formula; symmetry; case; functional; remark; result
Pt₃Ni; Pmmm; (110)-oriented surface, thickness t = 4.4 Å; r²SCAN; doubtful; spin polarization near the Fermi level -28.91 %
Ni₃CuS₈; R-3; Zn-on-Ni substitution, substituted fraction x = 1/6; GAM; doubtful; "spin polarization near the Fermi level -12.20 %; net spin magnetization integrated over the cell 3.454 Bohr magnetons; largest atomic spin magnetic moment 0.798 Bohr magnetons"
HfTiIr₄Zn₂; P4/mmm; Mn-on-Ti substitution, substituted fraction x = 1/4; r2SCAN+rVV10; -; "spin polarization near the Fermi level 41.14 %; net spin magnetization integrated over the cell 3.657 Bohr magnetons; largest atomic spin magnetic moment 3.690 Bohr magnetons"
Co₂FeGe; Pm-3m; -; HSE; doubtful; spin polarization near the Fermi level 56.17 %
NiCu₃; P4/mmm; neutral vacancy on the Ni sublattice, 32-site supercell; r2SCAN+rVV10; -; "spin polarization near the Fermi level -20.21 %; net spin magnetization integrated over the cell 1.57 Bohr magnetons; largest atomic spin magnetic moment 0.516 Bohr magnetons"
WPt6Ni; P4/mmm; -; r²SCAN; doubtful; "spin polarization near the Fermi level -25.55 %; largest atomic spin magnetic moment 0.963 Bohr magnetons"
TaVPd₆; P4/mmm; Nb-on-Ta substitution, substituted fraction x = 1/4; WC; doubtful: the average over energy may be far from the value at the Fermi level itself, and can even change the other way; spin polarization near the Fermi level 78.35 %
LiSr₄Fe₃O₁₂; Im-3m; -; AM05; doubtful; spin polarization near the Fermi level 8.51 %
Mg₂MnAu₉; P4/mmm; neutral Mg-on-Au antisite defect (site 1 of 4), 24-site supercell; HSE; -; "spin polarization near the Fermi level -11.56 %; net spin magnetization integrated over the cell 9.567 Bohr magnetons; largest atomic spin magnetic moment 4.588 Bohr magnetons"
NaCl-type AmP; -; (001)-oriented surface, thickness t = 14.0 Å; GGA-PBEsol; -; "spin polarization near the Fermi level 99.34 %; largest atomic spin magnetic moment 5.837 Bohr magnetons"
alpha-Sn; Fd-3m; substitutional Cr impurity, substituted fraction x = 1/32; LDA; doubtful; "spin polarization near the Fermi level 21.87 %; net spin magnetization integrated over the cell 2.901 Bohr magnetons"
SmPdZn; P-62m; -; GGA-PBEsol; -; "spin polarization near the Fermi level 89.18 %; largest atomic spin magnetic moment 5.568 Bohr magnetons"
Ba₃ScTi₂O₉; P-3m1; -; r²SCAN; -; spin polarization near the Fermi level -45.11 %
Hf2VS4Te2; C2/m; -; BEEF-vdW; -; "spin polarization near the Fermi level 75.89 %; largest atomic spin magnetic moment 1.526 Bohr magnetons"
Sr3LaFe4O12; Im-3m; -; r²SCAN; doubtful; spin polarization near the Fermi level 0.24 %
CrPt₄Cu₃; C2/m; Au-on-Cu substitution (next to 4 Cr and 8 Pt), substituted fraction x = 1/12; r²SCAN; doubtful: the average over energy may be far from the value at the Fermi level itself, and can even change the other way; spin polarization near the Fermi level 25.69 %
SrCoGe₂; R-3m; (11-20)-oriented surface, thickness t = 4.0 Å; HSE; doubtful; spin polarization near the Fermi level 43.90 %
Fe₄Al₃; I4/mmm; (001)-oriented surface, thickness t = 9.8 Å; HSE; doubtful; spin polarization near the Fermi level -44.27 %
FeCo₇; P-6m2; (11-20)-oriented surface, thickness t = 6.1 Å; r²SCAN; -; "spin polarization near the Fermi level -66.70 %; largest atomic spin magnetic moment 3.230 Bohr magnetons"
FeCo₅; Cmmm; (010)-oriented surface, thickness t = 15.8 Å; HSE; doubtful; spin polarization near the Fermi level -40.81 %
FeCr₂Se₄; C2/m; (110)-oriented surface, thickness t = 17.0 Å; GGA-PBEsol; -; "spin polarization near the Fermi level 23.77 %; largest atomic spin magnetic moment 2.779 Bohr magnetons"
NpOs₂Si₂; I4/mmm; (100)-oriented surface, thickness t = 4.1 Å; GGA-PBEsol; -; spin polarization near the Fermi level 66.92 %
Mo₄Ni₃; Cmmm; Mn-on-Mo substitution (15-fold site), substituted fraction x = 1/16; r2SCAN+rVV10; -; "spin polarization near the Fermi level -2.01 %; net spin magnetization integrated over the cell 9.625 Bohr magnetons; largest atomic spin magnetic moment 3.765 Bohr magnetons"
LaYCo₂; Amm2; (010)-oriented surface, thickness t = 4.0 Å; WC; -; "spin polarization near the Fermi level -44.17 %; largest atomic spin magnetic moment 1.168 Bohr magnetons"